Simulation summary

the RhI(CO)$_2$···AlClI$_2$ product complex formed by gas-phase ligand exchange between RhCl(CO)$_2$ and AlI$_3$ (multiplicity = 1) was studied in PW6B95-D3(BJ)//ωB97X-D3(BJ) (remark: not checked against measurements), where its enthalpy relative to the separated reactants at 298 K equals -226.4 kJ mol⁻¹.
Within PBEsol + Boltzmann transport with a constant relaxation time, Sc$_3$NiSi$_3$ (C2/m, no. 12) (crystal structure from r2SCAN, cell edges b, a, c in order of increasing length) (remark: the same calculation in r2SCAN missed its lab check on Hall coefficients for a constant mean free path) is found to have a low-field ordinary Hall constant at 295 K, averaged over field directions (positive if hole-like) of 3.66 ×10⁻¹⁰ m³/C.
Within LAK + Boltzmann transport with a constant mean free path, YCBr (C2/m, no. 12) (crystal structure from r2SCAN, cell edges b, a, c in order of increasing length) (remark: the same calculation in r2SCAN missed its lab check; without dispersion, so weakly bound layers or chains may lie too far apart; so anisotropic that a polycrystal's value can lie far from the mean; numerically unsure, as it hardly conducts in one direction) is found to have a low-field ordinary Hall constant at 295 K, averaged over field directions (positive if hole-like) of -5.51 ×10⁻¹⁰ m³/C.
Nb$_{\mathrm{i}}$ in diamond cubic Si (Fd-3m, no. 227) (charge +1, spin 1, about C3v symmetry, nucleus: Si with 4 Si at 2.33 to 2.44 Å and 1 Nb at 2.49 Å, 2.49 Å from the atom with the most spin, mean of 3 alike) was studied in PBEsol on HSE06 geometries (remark: sensitive to the k-mesh), where its Voronoi atomic spin population ρ equals 0.048 electrons.
Within r²SCAN+rVV10, La-substituted m-phase Hf$_{0.5}$Zr$_{0.5}$O$_2$ (P21/c) with a La cation fraction of 6.25% and a compensating O-vacancy fraction of 1.56% (on a (111) polar-phase template at -3% epitaxial strain, in its own energetically favored orientation, one Hf$_{15}$Zr$_{15}$La$_2$O$_{63}$ quasirandom configuration) is found to have an ECN of O of 3.3 and an average bond length l$_{av}$ of O of 2.124 Å.
the reaction MoH2Cp2* → MoHCp2* + H* on Mo(110) precovered with 1.1 (Cp) per nm² (cell cross-section 1.75 nm^2) was studied in optB88-vdW//rev-vdW-DF2 (remark: the same calculation in rev-vdW-DF2 missed its lab check on clean surfaces' barriers; the barrier may be far too high, as the path may not begin at the reactant's lowest pose; only an estimate, as no saddle converged; the clean surface's value is doubtful), where its E$_{TS}$(covered) − E$_{TS}$(clean), both relative to the gas phase equals 0.22 eV.
Within r²SCAN + T-matrix and Boltzmann transport, Ti$_{\mathrm{B}}$ in BN (F-43m, no. 216) (1E20 defects/cc, defect charge +1, free-carrier scattering off) (remark: this method missed its lab check on dopants that give free carriers; the defect's scattering is probably a little low) is found to have a mode-averaged phonon-defect scattering rate at 3 THz with only the interatomic force constants (IFCs) perturbed of 0.61 ns⁻¹, a mode-averaged phonon-defect scattering rate at 4 THz with only the interatomic force constants (IFCs) perturbed of 2.1 ns⁻¹, a mode-averaged phonon-defect scattering rate at 6 THz with only the interatomic force constants (IFCs) perturbed of 16 ns⁻¹, a mode-averaged phonon-defect scattering rate at 8 THz with only the interatomic force constants (IFCs) perturbed of 99 ns⁻¹, a mode-averaged phonon-defect scattering rate at 12 THz with only the interatomic force constants (IFCs) perturbed of 250 ns⁻¹ and a mode-averaged phonon-defect scattering rate at 16 THz with only the interatomic force constants (IFCs) perturbed of 130 ns⁻¹.
Within PBEsol on rescaled r²SCAN geometries, a freestanding 0.42 nm thick membrane with (0001) surface orientation, made of VSi$_2$ (P6$_2$22, no. 180) (2 monolayers, 300 K, transport along [11-20]) (remark: not checked against measurements) is found to have a G$_{ball}$/W of 2.50 G₀/nm, a ballistic Landauer conductance per cross-sectional area G/A of 0.460 ×10¹⁵ S/m², a ballistic conductance per unit area relative to bulk of 1.07, a fraction of bulk conductivity at the same constant scattering time of 1.76 and a relative contribution of the higher-conductance spin channel to the ballistic conductance of 50 %.